First-principles data

DFT (r2SCAN) run on diamond cubic Si, B at a substitutional site adjacent to Bi at a substitutional site (B(Si)–Bi(Si)), in the q = 0 charge state (remark: such values missed their lab check; one k-point can split like atoms by about 0.3 eV; the frozen core may make Si's shifts 10 to 20% too large) finished: initial-state Si 2p BE shift vs. the perfect crystal (avg. of 3 atoms, 2.6 Å from defect center) = -0.05 eV, initial-state Si 2p BE shift vs. the perfect crystal (avg. of 3 atoms, 3.3 Å from defect center) = 0.24 eV, initial-state Si 2p BE shift vs. the perfect crystal (avg. of 5 atoms, 3.9 Å from defect center) = -0.01 eV, initial-state Si 2p BE shift vs. the perfect crystal (avg. of 3 atoms, 4.6 Å from defect center) = -0.11 eV, initial-state Si 2p BE shift vs. the perfect crystal (avg. of 2 atoms, 5.1 Å from defect center) = 0.09 eV